Simulation summary

1. Cu2HgSnTe4 (I-42m), Sb substituting for Sn, 1 in 4: HSE06 (remark: doubtful: it includes the strain energy of another functional's geometry) substitution energy E_sub 1.0 eV
2. PbSnSSe (Cm), Br substituting for S (site 1 of 2), 1 in 9: r2SCAN+rVV10 calculated energy of the lowest unoccupied state relative to the highest occupied state 0.000 eV